Q: What does SOGGA11 give for neutral Sb on the Cu site (Sb_{Cu}) in Ni8CuSn2Sb (Cm) (48-atom supercell)?
A: The density of states within about 0.4 eV of the Fermi level is 0.764 states/eV per atom.

Q: What does PET-OMat-S (machine-learned potential) give for In7As3Sb4 (R3m)?
A: The elastic constant C44 is 16.80 GPa, the Poisson's ratio (Hill average) is 0.294 and the Vickers hardness (empirical estimate) is 2.912 GPa.

Task: estimate the DFT (PBEsol) result for P substituting for S in NaHS (R3m) (1 in 12).
Answer: net spin moment of the cell 1 μB and largest spin moment on one atom 0.110 μB

Task: estimate the HSE12s result for the (100) surface of ScFeSi (P4/nmm) (t_film = 7.8 Å).
Answer: net magnetic moment 0.91 μB per atom